PET-OMat-S (machine-learned potential) run on Ca₃FeN₃(001) surface (Cmcm, no. 63), slab thickness = 12.4 Å finished: surface energy σ = 0.69 J/m2
TM run on ZrS, thin film exposing the (100) face, around 9 angstroms thick, outermost sulfur swapped out for oxygen finished: near-Fermi-level density of states (DOS, window half-width ≈ 0.2 eV) = 0.637 states/eV per atom
SevenNet-l3i5 (machine-learned potential) run on Sc2S3, Bi substituting for S (3-fold site) in a sheet, 1 in 21 finished: energy of substitution = 2.91 eV
DFT-PBEsol run on Al7P4As3 (R3) finished: bulk modulus B0 = 80 GPa